Simulation summary

Crystal, Space group, Functional, Result
rhombohedral Ba2BiI, #166, r2SCAN, softest optical mode frequency at q = 0 (negative if unstable) 50.66 cm^-1; average lattice thermal conductivity at 300 K 1.095 W m-1 K-1; in-plane (⊥ c) lattice thermal conductivity at 300 K 1.295 W m-1 K-1; lattice thermal conductivity in the c direction at 300 K 0.696 W m-1 K-1; direction-averaged lattice contribution to the thermal conductivity at 300 K with every element isotopically pure 1.096 W m-1 K-1
tetragonal PtB, #139, PBEsol, softest optical mode frequency at q = 0 (negative if unstable) 115.9 cm^-1; 300 K lattice-scattering resistivity in the basal plane 7.278 micro-ohm cm; phonon-limited electrical resistivity ρ_c at 300 K 17.85 micro-ohm cm; λ 0.108; electron mean free path at 300 K 40.27 nm